Calculated properties

Within GGA-PBEsol, the Na_K defect in sylvite (KCl) (1 of 16 replaced) is found to have a substitution energy of 0.47 eV.
The Zn_Pd defect in Pb2Pd [I4/mcm, #140] (1 of 8 replaced) was studied in GGA-PBE, where its substitution energy equals 0.53 eV.
As substituting for S in Hg3S2Te [C2] (1 in 8) was studied in revPBE+D3, where its substitution energy equals 1.12 eV.
Ge substituting for Si in A15 V3Si [Pm-3n] (1 in 8) was studied in PET-OMAD-S (machine-learned potential), where its substitution energy equals 0.55 eV.
Within PBE+D3(BJ), the P_Te defect in ordered InTe0.25Se0.5S0.25 [P3m1, #156] (1 of 4 replaced) is found to have a substitution energy of 1.14 eV.
K substituting for Cs in rock-salt CsCl [Fm-3m] (1 in 16) was studied in SevenNet-0 (machine-learned potential), where its substitution energy equals -0.01 eV.
The W_Ga defect in wurtzite GaN (biaxial ε∥ = +0.75% on (0001), doping level 1/18) was studied in GGA-PBEsol (remark: doubtful: it includes the strain energy of another functional's geometry), where its substitution energy equals 4.08 eV.
The Sb_Te defect (site 4 of 5) in ordered Cd0.2Hg0.8Te [Cm, #8] (1 of 15 replaced) was studied in LDA (remark: doubtful: it includes the strain energy of another functional's geometry), where its substitution energy equals 0.74 eV.
The Pb_As defect in In2SrAs2 [P6_3/mmc, #194] (1 of 12 replaced) was studied in r²SCAN (remark: doubtful), where its substitution energy equals 1.93 eV.
Within PW91, the B_Si defect (site 4 of 5) in ordered Si0.5Ge0.5 [Cm, #8] (1 of 15 replaced) (remark: doubtful: it includes the strain energy of another functional's geometry) is found to have a substitution energy of 0.78 eV.
B substituting for C in 2H-SiC [P63mc] (under +1.5% of biaxial strain in the (0001) plane, 1 in 18) was studied in GGA-PBE, where its substitution energy equals 2.08 eV.
Within MACE-MPA-0 (machine-learned potential), the Li_Zn defect in ZnGaInO4 [R3m, #160] (1 of 4 replaced) is found to have a substitution energy of 0.13 eV.
Within LDA, Si substituting for C in C [Fd-3m] (1 in 54) is found to have a substitution energy of 4.38 eV.
Within GGA-PBE, the S_N defect in cubic ZrN (1 of 16 replaced) (remark: doubtful: it includes the strain energy of another functional's geometry) is found to have a substitution energy of 2.42 eV.
Cd substituting for In in Ir3In [Pm-3m] (1 in 8) was studied in LAK (remark: doubtful: it includes the strain energy of another functional's geometry), where its substitution energy equals 0.96 eV.
Within GGA-PBE, O substituting for N (site 2 of 4) in MgZnSi2N4 [P21] (1 in 16) is found to have a substitution energy of -0.10 eV.